DFT results

We ran PBE on TmPrFe2Si4 (space group Immm) and found that its unit-cell parameter a is 4.014 Å, its b is 8.548 Å and its lattice parameter c is 15.80 Å. We ran PBE+D3(BJ) on Ga8Se7S (space group P3m1) and found that its unit-cell parameter a is 3.752 Å, its lattice parameter c is 31.56 Å, its mass per unit volume is 4.932 g cm⁻³, its average nearest-neighbor distance is 2.448 Å, its smallest first-neighbour distance of gallium is 2.391 Å and its longest Ga bond length in the first coordination shell is 2.471 Å.